Calculated properties

Crystal, Space group, Case, Method, Remark, Result
SnVO2, "R-3m, rhombohedral", -, r²SCAN, -, cell parameter a 3.068 Å; lattice parameter c 19.88 Å
Ga2Zn2YSr (11-20) surface, "P-3m1, trigonal", 8.9 Å film, r²SCAN, -, DOS within ~0.2 eV of EF 0.571 states/eV per atom
Ni3Pt (100) surface, "I4/mmm, tetragonal", 5.4 Å film, HSEsol, "doubtful: the cells may be in different spin or electronic states, so their differences needn't come from the stated change", DOS within ~0.2 eV of EF 0.250 states/eV per atom; spin polarization near EF -10.22 %; largest local spin magnetic moment μ_spin 1.216 Bohr magnetons
CoMn2Cr, "P4/mmm, tetragonal", "neutral Mn antisite on the Co site, 32-atom cell", r²SCAN, doubtful: a label or description may not fit the structure that was computed, mean radial displacement of the defect's first coordination shell (positive outward) 0.031 Å